Calculated properties

formula  space group  case  method  remark  result
the reaction O3* → O2* + O* on Ru(10-15) precovered with 2.2 tmm per nm²  -  1.35 nm² cell, tmm: trimethylenemethane  harmonic transition-state theory on RPBE//rev-vdW-DF2  an adsorbed state may be short-lived; it may split as it lands; the layer has a lower arrangement that the search missed; the layer rearranges into a higher form than its reference, and a lower one may exist; the search may have missed a lower arrangement of the layer; the barrier may be far too high, as the top wasn't joined to the reactant; no saddle, as the path falls straight to the products; further bonds break past the saddle  log10(kf/s⁻¹) at 200 °C 1.4; log10(kf/s⁻¹) at 300 °C 3.4; log10(kf/s⁻¹) at 400 °C 4.8
clean α-Al2O3(0001) surface  -  reaction Al* + 3 HCl(g) + THF(g) → Al vacancy holding 3 H + AlCl3(THF)(g) at a top Al atom (originally bonded to 3 O), in-plane supercell area: 1.37 nm2  rev-vdW-DF2//r²SCAN+rVV10  not checked against measurements  overall reaction energy per removed atom -2.70 eV
initially bare Pd(111), after adsorbing 7.6 Br per nm²  -  0.79 nm² cell  r²SCAN+rVV10  a rebuilt layer, which a real surface needn't reach; its electronic state is in doubt; r2SCAN+rVV10's magnetism here may be an artefact  mean Bader charge on the unmodified surface, lifted Pd bonded to 4 added Br -0.04 e; average Bader charge after modification on lifted surface Pd bonded to 4 added Br 0.43 e; mean length before the modification step of the back bonds to palladium that remain intact, at a lifted surface palladium atom bonded to 4 of the added bromine atoms 2.751 Å; mean interatomic distance r(Pd–Pd) in the intact back bonds once the surface is modified, for a lifted surface Pd with 4 added Br attached 3.262 Å
BeSe(100)  F-43m  slab: 18.1 Å, cut: stepped, 2D cell: 5.17 Å × 5.17 Å  DFT (r2SCAN)  may depend on the slab's thickness; on a k-mesh that may miss the band edges  computed band gap Eg of the slab (surface states included) 2.76 eV
hexagonal La2O3  -  Zr dopant on a La site, charge 0, spin 1/2, about Cs symmetry, nucleus: O with 1 Zr at 2.17 Å and 3 La at 2.47 to 2.59 Å, 2.17 Å from the atom with the most spin  hybrid DFT (HSE06)  this charge is never the stable one  p-orbital spin population in the atom's PAW sphere 0.004 electrons
In-Ga-Zn oxide (amorphous, 2:1:2 metal atomic ratio)  -  H atom (neighbours Zn at 1.57 Å (which has 3 O), Zn at 1.74 Å (3 O); nearest O at 2.23 and 2.72 Å) at an O vacancy with one H 3.2 Å away (charge -1; as H on metal; the missing O was bonded to 1 In, 1 Ga and 2 Zn; the metals nearest to the vacant site are Ga at 1.5 Å, In at 1.9 Å, Zn at 2.2 Å, In at 3.0 Å and In at 3.6 Å)  HSE06 on r²SCAN geometries  such values missed their lab check, which had only other elements; a learned potential made the glass; metals trap two of the electrons, and in HSE06 such forms are almost never as stable as charge +1  ²H quadrupole coupling constant C_Q 0.067 MHz; EFG asymmetry parameter η 0.60
MoSi2  I4/mmm  Mg dopant on a Si site, element-rich limits at μi = μi(pure element) or where a vacancy formation energy reaches zero, other compounds neglected  optB86b-vdW on r²SCAN geometries  not checked against measurements; may not be converged with the cell's size  heat of solution of bulk magnesium at the Mo-rich limit 0.49 eV; heat of solution of bulk magnesium at the Si-rich limit 1.18 eV
SiO2/Si(001) stack (structure 3)  -  Si atom (bonded to 4 Si at 2.43 to 2.51 Å; 1.8 Å from the defect's centre; 3.4 Å into the Si from the interface) at a Si vacancy with added H (charge 0; spin moment 1 μB; 3.0 Å into the Si from the interface) in a stack  HSE06 ΔSCF  atoms' shifts narrowly missed their lab check; one small model of the interface; the mean of any spin-split line; atoms move off their sites; the frozen core made Si's shifts 12% too large in test molecules  Si 2p core-level shift relative to the same atom in the defect-free structure 0.38 eV
reaction 2 Pt(s) + SiH(CH3)3(g) → Pt2Si(s) + 1/2 C(s) + 5/2 CH4(g)  -  -  optB88-vdW//rev-vdW-DF2  not checked against measurements  reaction energy from total electronic energies -2.30 eV; ΔrG at 200 °C, pi = 1 bar for every gas -3.02 eV; ΔrG at 300 °C, pi = 1 bar for every gas -3.17 eV; ΔrG at 400 °C, pi = 1 bar for every gas -3.31 eV
(001)-stacked superlattice of perovskite-structured BaTiO3 and BaSnO3  -  alternating 2 and 2 cation planes, zero stress  DFT (LDA)  not checked against measurements  excess energy over a mechanical mixture of 0.5 perovskite BaTiO3 and 0.5 perovskite BaSnO3 17.2 meV per formula unit
Ba+Nb co-substituted ZrO2 with the tetragonal P42/nmc structure (cation-site fractions: 3.12% Ba, 6.25% Nb)  -  fully relaxed, single Zr29Nb2BaO64 SQS  DFT-PBEsol  the same calculation in r2SCAN+rVV10 missed its lab check  total energy difference with respect to the polar Pca2_1 polymorph 16.1 meV per formula unit
β-Si3N4(0001) with 6.0 NH2/nm² and 6.0 NH/nm²  -  band of the N-H stretch of hydrogen-bonded NH2 bonded to Hf and Si (one mode per cell) at the reacting site after the step N-H* + HfBr4 → N-HfBr3* + HBr, slab model with a cell area of 1.5 nm²  DFT-PBEsol  not checked against measurements; the product may have lower forms; rough, from few k-points  IR intensity per cell summed over both in-plane directions 460 km/mol
wurtzite BeO  -  H interstitial defect, spin state with total moment 0 μB for defect charge +1 and 1 μB for defect charge 0, metastable form of the defect at charge +1  DFT (r2SCAN)  one charge is never the lowest (negative U); other motions may carry the capture; one vibration describes it poorly; from an extrapolated curve; such barriers missed their lab check, and real ones can be far lower  Marcus barrier height for hole trapping at the defect with charge 0 0.05 eV
VN  Fm-3m  under [111] uniaxial tensile stress  DFT (r2SCAN)  in r2SCAN the structure is unstable, or nearly so, even before it's strained  volume change at 15% tensile strain 4.6 %; volume change at 17.5% tensile strain 5.6 %; volume change at 20% tensile strain 6.7 %; volume change at 22.5% tensile strain 7.9 %; volume change at 25% tensile strain 9.1 %; volume change at 27.5% tensile strain 10.3 %
Sr+Sn co-substituted AlN in the zinc blende structure (cation site fractions: Sr 8.33%, Sn 8.33%)  -  fully relaxed, single Al40Sr4Sn4N48 SQS  r²SCAN+rVV10  not checked against measurements  a 4.502 Å
2H-AlN  -  defect pair of a Mg dopant on an Al site and a Zn dopant on an Al site, charge +1, spin 3/2, about C1 symmetry, nucleus: Al with 4 N at 1.87 to 1.91 Å, 1.91 Å from the atom with the most spin, mean of 2 alike  hybrid DFT (HSE06)  the ground state is unsure; the isotropic part lacks core polarization  aluminum-27 A-tensor principal value closest to zero -7.79 MHz; ²⁷Al principal hyperfine constant Aii (middle in magnitude) -8.75 MHz; ²⁷Al principal hyperfine constant Aii (largest in magnitude) -9.03 MHz